DFT results

TiN (100), bare, reaction C8H17S* + H2 → OctSH + H* at a full inhibitor layer of 1-octanethiol (bound by OctSH → C8H17S* + ½ H2; 5.6 per nm²), supercell area 1.78 nm², p_gas = 10 Pa | transition-state theory on optB88-vdW//r2SCAN+rVV10 (remark: r2SCAN+rVV10 missed its lab check on layers' densities and losses; a higher saddle may lie on the way) | log₁₀ of the net reaction rate per surface site (s⁻¹) at 150 °C, side reactions ignored -21.1 | log₁₀ of the net reaction rate per surface site (s⁻¹) at 250 °C, side reactions ignored -15.0 | log₁₀ of the net reaction rate per surface site (s⁻¹) at 350 °C, side reactions ignored -10.8 | log₁₀ of the net reaction rate per surface site (s⁻¹) at 450 °C, side reactions ignored -7.9
W(110), with half a layer of O in threefold hollows (2×1), inhibitor layer of aniline (bound by aniline → C6H6N* + ½ H2), 1.70 nm² cell | rev-vdW-DF2//r2SCAN+rVV10 (remark: r2SCAN+rVV10 missed its lab check on layers' densities and losses) | differential reaction energy per molecule between coverages of 0 and 0.6 nm⁻² -1.18 eV
a-HfO2 (OH coverage 6.7 nm⁻²) after Ru(dmbd)(CO)3(g) → Ru(dmbd)(CO)2(ads) + CO(g), reaction Ru(dmbd)(CO)2* + H2 → RuH(CO)2(dmbd·H)*, 1.19 nm² surface unit cell | HSE06-D3(BJ)//r2SCAN+rVV10 (remark: not checked against measurements; one patch of a glass that a learned potential made; the precursor's own reaction is doubtful) | reaction barrier from the adsorbed state 1.63 eV | ETS relative to the separated reactants 1.50 eV | reaction energy before product desorption, relative to the separated reactants -0.61 eV
clean copper (111) surface, reaction [C6H5N]H* + HfCp(OMe)3 → [C6H5N]Hf(C5H5)(OMe)2* + MeOH (HfCp(OMe)3 = (cyclopentadienyl)trimethoxohafnium) at a full inhibitor layer of aniline (bound by aniline → C6H6N* + ½ H2; 5.4 per nm²), less one molecule per cell,, 1.48 nm² surface unit cell | r2SCAN+rVV10 (remark: not checked against measurements) | ETS relative to the separated reactants 2.02 eV | reaction barrier from the adsorbed state 2.65 eV | reaction energy before product desorption, relative to the separated reactants 1.76 eV | ΔE_rxn (separated reactants → separated products) 2.52 eV
amorphous SiO2 with 4.1 F per nm², (1-ethyl-1,4-cyclohexadiene)(ethylbenzene)ruthenium adsorbed, 1.45 nm² cell | transition-state theory on rev-vdW-DF2//r2SCAN+rVV10 (remark: not checked against measurements; crowded by its periodic images; one patch of a glass that a learned potential made; the slab has a lower form) | Arrhenius Ea for molecular desorption at 250 °C 0.62 eV | log10 k_des (k_des in s⁻¹) for desorption of the intact molecule at 150 °C 10.8 | log10 k_des (k_des in s⁻¹) for desorption of the intact molecule at 250 °C 12.2
bare Ru(0001), tricarbonyl(trimethylenemethane)ruthenium adsorbed on a full inhibitor layer of benzoic acid (bound by PhCOOH → C7H5O2* + ½ H2; 1.9 per nm²), less one molecule per cell,, 1.57 nm² cell | r2SCAN+rVV10 (remark: not checked against measurements) | ΔE_ads for the molecularly adsorbed state (negative = stable) -4.01 eV